Formula, Symmetry, experiment, Method, Result
Nd₂O₂S, No. 164, density 6.22 g/cm³, r2SCAN, ρ_calc 6.27 g/cm³; energy above the lowest-energy combination of other phases -128 meV atom⁻¹
MgNi₂Sn₄, No. 140, -, r2SCAN+rVV10, ρ_calc 7.03 g/cm³; energy above the lowest-energy combination of other phases 150 meV atom⁻¹; cohesive energy Ec 3.69 eV/atom; electronic DOS g(EF) 0.42 per eV per atom
Co₂Pd₂Cu, No. 92, -, r2SCAN, ρ_calc 10.22 g/cm³; energy above the lowest-energy combination of other phases 94 meV atom⁻¹; cohesive energy Ec 4.27 eV/atom; electronic DOS g(EF) 0.84 per eV per atom
PdThS₂, No. 62, -, r2SCAN, ρ_calc 7.83 g/cm³; cohesive energy Ec 5.57 eV/atom
PbTcO3, Imma, -, r2SCAN, ρ_calc 9.29 g/cm³; cohesive energy Ec 5.02 eV/atom
KNiO₂, No. 10, -, r2SCAN+rVV10, ρ_calc 4.49 g/cm³; energy above the lowest-energy combination of other phases 142 meV atom⁻¹; cohesive energy Ec 4.12 eV/atom
LiAu₂, No. 227, -, r2SCAN, ρ_calc 11.56 g/cm³; cohesive energy Ec 3.14 eV/atom; electronic DOS g(EF) 0.28 per eV per atom
double perovskite Sr₂FeWO₆, -, -, r2SCAN+U, ρ_calc 6.69 g/cm³; energy above the lowest-energy combination of other phases -36 meV atom⁻¹
KMn₂Sb₂, No. 139, -, r2SCAN, ρ_calc 4.83 g/cm³; cohesive energy Ec 2.90 eV/atom; electronic DOS g(EF) 0.231 per eV per atom
HgAuI₃, No. 98, -, PBE, ρ_calc 1.66 g/cm³; energy above the lowest-energy combination of other phases 23 meV atom⁻¹; cohesive energy Ec 1.63 eV/atom
K₂Se₃, No. 36, "density 3.31 g/cm³ (directly measured, not X-ray density)", r2SCAN+rVV10, ρ_calc 3.50 g/cm³; energy above the lowest-energy combination of other phases -40 meV atom⁻¹; cohesive energy Ec 2.95 eV/atom
CrSCl, No. 109, -, r2SCAN+rVV10, ρ_calc 3.38 g/cm³; energy above the lowest-energy combination of other phases 20 meV atom⁻¹; cohesive energy Ec 3.99 eV/atom